Simulation summary

According to PBEsol, rock-salt MgO with 4 Be for Mg in 16 formula units (one quasi-random cell, (111) film at 0% biaxial strain, space group P1, pseudocubic axes a ≤ b ≤ c, single domain at 0 K and fixed strain) (remark: the same calculation in r2SCAN+rVV10 missed its lab check; for one orientation of the dopants; r2SCAN+rVV10 misses the rise in permittivity seen in real (Be,Mg)O films) has a lowest principal static k-value of 9.16, an intermediate principal static dielectric constant of 9.57 and a largest principal static dielectric constant of 11.9.

According to HSE06 ΔSCF on r²SCAN+rVV10 geometries, an O atom (bonded to H and C, and to Hf of the surface; donating an H bond to O) of intact adsorbed CF3COOH on HfO2(-111) (monoclinic, hydroxylated, 2.3 terminal OH nm⁻² + 2.3 bridging OH nm⁻²) (adsorbed at a surface density of 0.76 × 10¹⁴ per cm²) (remark: its lab check passed, but had no case like this; at best metastable, as a reacted form is lower; a bond of the surface opens) has an O 1s BE (vs. E_vac of the adsorbate-free surface, one-point calibration to experiment) of 537.66 eV and an oxygen 1s core-electron binding energy shift (ΔCEBE) from the same level in the substrate of 2.47 eV.

At the HISS level, a vacancy of Ge next to interstitial F in diamond-cubic Ge (space group Fd-3m) (net spin 1 μB at charge 0 and 2 μB at charge -1) (remark: the spin is unsure; such values missed their lab check) shows a PL band width W(0 K) for electron capture by the 0 state of 0.09 eV and a spectral width of the emission at T = 0 K (h⁺ capture, initial q = -1) of 0.07 eV.

According to r2SCAN, an O vacancy with added N near the interface of monoclinic HfO2(001) on amorphous SiO2 (defect depth 0.2 Å from interface 1, host m-HfO2) (remark: one site in one model; includes a wider rearrangement of the stack; not checked against measurements) has a dissociation energy for release of a free N atom, defect charge q = +1 in both initial and final states of 5.65 eV.

According to TASK on r²SCAN+rVV10 geometries, 2H-WS2 (P63/mmc) with N on 1.56% of the S sites (5.7×10²⁰ cm⁻³) (bulk layered crystal, periodic array of neutral dopants, at the undoped r2SCAN+rVV10 lattice, no spin-orbit coupling) (remark: not checked against measurements) has a Fermi level position below the valence band maximum of the undoped host at the same hole concentration with a jellium background of 0.371 eV.

At the ωB97M-V/C-PCM//B3LYP-D4 level, the aqueous cleavage of the Zn-O bond of Zn(OH)(H2O)2-OGa(OH)2(H2O) (a cluster model of an oxide of In, Ga, Zn or Sn, such as IGZO or ITO) by oxalic acid (1 M etchant, 3 more waters treated explicitly, bond from the metal to the incoming group forms first) (remark: this method missed its lab check; the metal has fewer neighbors than in many solids, so may react far more easily than its film; the metal may hold too few waters; ωB97M-V's barriers on metals are below measured ones; forms with a further bridge, which can be much lower, were left out) shows a maximum Gibbs energy rise from the reactants or any minimum to a later transition state at 25 °C of 25.1 kJ/mol and a common logarithm of the transition-state theory (TST) rate per bond per second in 1 molar etchant at 25 °C of 8.4.

According to RPBE on r²SCAN+rVV10 geometries, an isolated Rh atom on suspended single-layer h-BN containing a V_B, strained 4% biaxially in tension (remark: the same calculation in r2SCAN+rVV10 missed its lab check) has an E_bind at the most favourable binding site, free-atom reference, positive when bound of 7.92 eV, a saddle-point energy for permeation relative to the free atom of -6.25 eV, a lowest-energy-site energy with respect to an adatom on the pristine monolayer of -7.03 eV and an energy of the penetration transition state referenced to the adatom on the pristine sheet of -5.36 eV.

At the ωB97M-V/SMD//B3LYP-D4 level, Si-Ge bond oxidation in an aqueous medium with HO2⁻ as the oxidant (SiGe represented by a Si(GeH3)3-GeH3 cluster) (explicit solvation by 3 extra waters, 1 molar etchant, oxidation in more than one elementary step) (remark: this method missed its lab check; ωB97M-V's barriers for Ge and SiGe are far above those from measured etch rates) shows a gas-phase electronic term ΔE‡_gas of the Gibbs energy of activation at 25 °C of -65.4 kJ/mol, a continuum solvation contribution to ΔG‡ at 25 °C of 87.2 kJ/mol, a ZPE correction to the activation free energy at 25 °C of -1.4 kJ/mol, a thermal enthalpy contribution to the Gibbs free energy of activation at 25 °C of 4.6 kJ/mol and a −TΔ‡S (25 °C) of 46.1 kJ/mol.

At the ωB97M-V//ωB97X-D3(BJ) level, the gas-phase dissociative ionization e⁻ + TaCl3(NH2) → TaCl2(NH2) + Cl⁺ + 2 e⁻ (remark: not checked against measurements; a ground state's spin is unsure; spin-contaminated) shows a thermodynamic threshold (T = 0 K) of 17.39 eV.

At the rev-vdW-DF2 on r²SCAN+rVV10 geometries level, K adatom on free-standing single-layer 1H-MoS2 with a 21.8° tilt boundary of 5- and 7-fold rings containing Mo-Mo bonds (remark: the same calculation in r2SCAN+rVV10 missed its lab check) shows an E_bind at the most favourable binding site, free-atom reference, positive when bound of 3.00 eV, a saddle-point energy for permeation relative to the free atom of 4.59 eV, a lowest-energy-site energy with respect to an adatom on the pristine monolayer of -1.39 eV and an energy of the penetration transition state referenced to the adatom on the pristine sheet of 6.21 eV.

According to HSE06, a Si dangling bond (backed by three O) with added F near the interface of SiO2 on Si(001) (3.1 Å into the amorphous SiO2 from interface 1) (remark: one site in one model; the site was built around H, so may be tight; a lower structure may be missing; not checked against measurements) has a defect passivation energy with chemical potentials set by F2 molecules (Fermi energy at Si midgap, negative if exothermic) of -6.24 eV and an energy of passivation by HF with elimination of 1/2 H2 (E_F midway between the Si VBM and CBM, negative if exothermic) of -3.34 eV.

According to harmonic transition-state theory on rev-vdW-DF2, the reaction CH2N* → CH2* + N* on Mo(111) (remark: this method missed its lab check on barriers) has a base-10 logarithm of the forward reaction rate constant in s⁻¹ at 200 °C of 6.3, a base-10 logarithm of the forward reaction rate constant in s⁻¹ at 300 °C of 7.5, a base-10 logarithm of the forward reaction rate constant in s⁻¹ at 400 °C of 8.4 and a common logarithm of the rate constant of the back reaction in s⁻¹ per site, at 300 °C and unit coverages of 2.0.

According to HSE06, an interstitial Au atom (Au_i) in beta-silicon carbide (remark: a lower state may be missing; this method missed its lab check) has a highest stable charge state of 1 e and a lowest stable charge state of 0.00 e.

According to r²SCAN+rVV10, t-HfO2 (space group P42/nmc) co-doped with 6.25% Al and 6.25% Sc on cation sites plus 3.12% compensating V_O per O site (relaxed lattice parameters and positions (zero stress), one Hf28Al2Sc2O62 SQS, no configurational averaging) (remark: the tetragonal cell is distorted, and is tetragonal only on average) has a mean Al charge state from Bader partitioning, positive for electron loss of 2.58 e, a mean Hf charge state from Bader partitioning, positive for electron loss of 2.73 e, a mean Sc charge state from Bader partitioning, positive for electron loss of 2.13 e and a mean O charge state from Bader partitioning, positive for electron loss of -1.38 e.

According to B3LYP-D4/C-PCM, the intermediate in the aqueous cleavage of the Si-N bond of Si(OSiH3)2(OH)-NHSiH3 (a cluster model of silicon oxynitride) by H3PO4 (3 further explicit waters, etchant at 1 mol/L, associative path; at this point: adduct) has a length of the Si–N bond to the leaving group of 1.991 Å.

At the r²SCAN with HSE06 band edges + a hydrogenic model with r²SCAN's band mass level, H on N's site in wurtzite InN (space group P63mc) (remark: an unsure finite-size correction; this method missed its lab check) shows a transition level ε(+2/+1) measured from the VBM of 0.66 eV, a transition level ε(+2/+1) measured down from the CBM of 0.02 eV, a transition level ε(+1/0) measured from the VBM of 0.67 eV and a transition level ε(+1/0) measured down from the CBM of 0.01 eV.

According to LAK with a full core hole on r²SCAN geometries, an O atom (neighbours Zn at 1.94 Å (which has 5 O), In at 2.04 Å (6 O), In at 2.18 Å (4 O); 3.98 Å from the defect) at an O vacancy (charge 0; the missing O was bonded to 2 In, 1 Ga and 1 Zn; nearest metals Ga at 1.6 Å, In at 1.8 Å, Zn at 2.3 Å, In at 2.7 Å and In at 3.5 Å) in amorphous In-Ga-Zn oxide (In:Ga:Zn = 5:1:6) (1 eV broadening, energy scale calibrated to ZnO's measured peak) (remark: such values missed their lab check; a learned potential made the glass) has a leading-edge position of the O K-edge XAS at σ_abs = 0.25 Mb of 531.05 eV, an E_centroid (O K-edge XAS, 528–548 eV) of 538.36 eV, an O K-edge NEXAFS peak position (1st of 4) of 532.6 eV, an energy of the 2nd of 4 peaks in the O K-edge XANES of 534.0 eV, an oxygen K-edge NEXAFS peak position (3rd peak out of 4) of 541.0 eV and an O K-edge XAS peak position (4th of 4 peaks) of 543.9 eV.

According to transition-state theory on r²SCAN+rVV10, the reaction AlMe3 → AlMe2* + Me* (AlMe3 = trimethylaluminium) on a-Al2O3 slab with 7.2 surface OH per nm² (A = 1.11 nm², P = 10 Pa) (remark: this method missed its lab check on sticking probabilities; includes a surface proton's move; one patch of a glass that a learned potential made; other bonds change too; the slab has a lower form; with estimated vibrations) has a log10 of the frequency factor for reaction of the adsorbed molecule in s⁻¹ at 250 °C of 11.9 and a decadic logarithm of the rate coefficient in s⁻¹ for reaction out of the adsorbed state at 250 °C of 6.3.

At the HSE06 level, Sn on In's site next to a vacancy of O in InGaZnO4 (space group P2/m) (with its cations ordered, on the In site with 6 O neighbours at a mean 2.19 Å and the O site with 1 Ga + 3 In neighbours at a mean 2.15 Å, net spin 0 μB at charge +3 and 1 μB at charge +2, in a metastable form at charge +2) (remark: one charge is never the lowest (negative U); the pair isn't bound at some charges) shows a transition level ε(+3/+2) measured from the VBM of 2.44 eV and a transition level ε(+3/+2) measured down from the CBM of 0.58 eV.

According to transition-state theory on ωB97M-V//r²SCAN+rVV10, the reaction Ru(tmm)(CO)3 → Ru(tmm)(CO)2* + CO (Ru(tmm)(CO)3 = tricarbonyl(trimethylenemethane)ruthenium) at a full inhibitor layer of butylphosphonic acid (bound by BuPO3H2 + OH* → PC4H10O3* + H2O; 3.4 per nm²) on a-SiO2 slab with 4.1 surface OH per nm² (A = 1.45 nm², P = 10 Pa) (remark: not checked against measurements; from a constrained structure, not a true saddle; one patch of a glass that a learned potential made; the final products' energy is unknown; the slab has a lower form; with estimated vibrations) has a log10 of the net rate per site in s⁻¹ at 150 °C, ignoring competing reactions of -33.2, a log10 of the net rate per site in s⁻¹ at 250 °C, ignoring competing reactions of -27.2 and a log10 of the net rate per site in s⁻¹ at 350 °C, ignoring competing reactions of -23.1.

At the ωB97X-D3(BJ) level, gaseous OsF2⁻ (quartet, anion of: osmium difluoride) shows an Os partial atomic charge (Hirshfeld) of -0.28 e, a Hirshfeld (stockholder) charge of each F atom of -0.36 e, an Os Hirshfeld spin population of 2.73 and an unpaired spin population on each fluorine from Hirshfeld analysis of 0.13.

At the ωB97M-V/SMD//B3LYP-D4 level, the Si–O cleavage reaction Si(OSiH3)2(CH3)–OSiH3 + HF + H3PO4 in water (cluster model of low-k OSG) (microsolvated by 3 additional H2O, c(preassociated etchant) = 1 mol/L, associative path) (remark: this method missed its lab check) shows a gas-phase electronic term ΔE‡_gas of the Gibbs energy of activation at 25 °C of -33.3 kJ/mol, a continuum solvation contribution to ΔG‡ at 25 °C of 37.0 kJ/mol, a ZPE correction to the activation free energy at 25 °C of 10.0 kJ/mol, a thermal enthalpy contribution to the Gibbs free energy of activation at 25 °C of -1.9 kJ/mol and a −TΔ‡S (25 °C) of 62.6 kJ/mol.

At the scalar-relativistic r²SCAN level, the isolated neutral P–Ag diatomic system (lowest electronic state found, classical scattering, repulsive part of the potential, vs. center-of-mass energy) (remark: not checked against measurements) shows a σ_MT(E = 100 eV) of 3.70 Å², a σ_MT(E = 300 eV) of 2.33 Å², a σ_MT(E = 1000 eV) of 1.21 Å² and a σ_MT(E = 3000 eV) of 0.583 Å².

According to r2SCAN, an O atom (bonded to 2 In and 2 Zn at 1.97 to 2.27 Å) in amorphous In-Ga-Zn oxide (In:Ga:Zn = 2:2:1) (defect-free, quenched sample 1) (remark: such values missed their lab check; a learned potential made the glass) has a ¹⁷O quadrupolar coupling constant C_Q of -1.50 MHz and an asymmetry parameter η of the electric field gradient tensor of 0.81.